Task: estimate the PBE0 result for the O–Si complex (O$_{i}$–Si$_{Hf}$) in ferroelectric orthorhombic hafnium dioxide (remark: the host may rearrange around O_i(+2)).
Answer: binding energy for (Si$_{Hf}$–O$_{i}$)$^{••}$ formed from Si$_{Hf}^{×}$ + O$_{i}^{••}$ (positive if bound) 1.39 eV